{"formula": "unsupported (001) nanosheet comprising 6 cationic layers of orthorhombic Pca21-HfO2", "case": "polar axis c, 1×2 cell, with 2 × (OH⁻ added on the positive face and H⁺ added on the negative face), doped with 1 N for O and 1 F for O per 52 Å² cell, dopants in the outermost cation layer at the polarization's negative face", "xc": "LDA on r2SCAN+rVV10 geometries", "remark": "not checked against measurements", "solution energy (taking up HF and NH3 and giving off H2O) [eV per N]": 0.120}